DFT results

Ti3MoCN in Imm2 (-3% uniaxial strain along [010]) was studied in CHGNet 0.3.0 (machine-learned potential), where its cell volume per atom equals 12.5 Å³/atom. Cu2InGaO4 in P-3m1 (+2% uniaxial strain along [0001]) was studied in PBEsol (remark: doubtful), where its hole effective mass (harmonic mean over directions) equals 3.202 m₀. Pt2Ni2GeSi3 in #6 ((100)-plane biaxial strain: -1.6%) was studied in PET-OMat-S (machine-learned potential), where its E_strain equals 3.695 meV atom⁻¹ and its mean in-plane normal stress in the tension-positive convention equals -2.704 GPa. PtNiSi2 in #31 (under uniaxial strain of +3% in the [010] direction) was studied in PBE, where its maximum distance from Ni to its first-shell neighbors equals 2.899 Å and its average strain perpendicular to the loading direction equals -0.997 %. Be2Zn3S4Se in #160 (under uniaxial strain of +0.8% in the [11-20] direction) was studied in PBEsol, where its c-axis length equals 45.31 Å, its crystallographic density D_x equals 3.925 g/cm³, its mean nearest-neighbor separation equals 2.197 Å, its minimum first-shell distance around Be equals 2.081 Å, its maximum distance from Be to its first-shell neighbors equals 2.257 Å and its average strain perpendicular to the loading direction equals -0.212 %. In2GaAlO6 in Cm (-1% uniaxial strain along [010]) was studied in PBE, where its electron band mass equals 0.22 m₀. Ba2ZrSnO6 in #123 was studied in PBE, where its polycrystalline shear modulus in the Voigt-Reuss-Hill approximation equals 89.80 GPa, its VRH Young's modulus equals 222.7 GPa, its Hill-averaged Poisson ratio equals 0.240, its polycrystalline longitudinal elastic wave velocity v_l equals 6.355 km s⁻¹ and its aggregate shear-wave velocity V_S equals 3.717 km s⁻¹. Ni3GeSi2 in #6 (under uniaxial strain of +2% in the [001] direction) was studied in TPSS, where its electronic DOS in a window of about ±0.4 eV centered on the Fermi energy equals 0.308 states/eV per atom.